Calculated properties

SCAN run on LaLuO3 (P3m1), (11-20) surface, 5.6 Å film finished: ionization potential = 4.17 eV
r2SCAN run on (010)-oriented Cd2HgTe3 surface (Cc), 6.9 Å slab finished: ionization potential = 5.42 eV
r2SCAN run on (100)-oriented BeAg2SnTe4 surface (I-42m), 6.1 Å slab finished: ionization potential = 5.30 eV
HISS+SOC run on (100)-oriented lithium orthoniobate surface (I4/mmm), 4.1 Å slab finished: ionization potential = 7.59 eV
HSE06 run on AgCdInSe3 (Cm), (010) surface, 6.4 Å film finished: ionization potential = 6.01 eV
HSE06 run on (11-20)-oriented Ca2LuSbO6 surface (R-3), 11.4 Å slab finished: ionization potential = 6.65 eV
r2SCAN run on (010)-oriented GaAl3N2P2 surface (Cm), 8.6 Å slab finished: ionization potential = 5.19 eV
r2SCAN run on (010)-oriented magnesium cyanamide surface (Pnma), 8.1 Å slab finished: ionization potential = 5.55 eV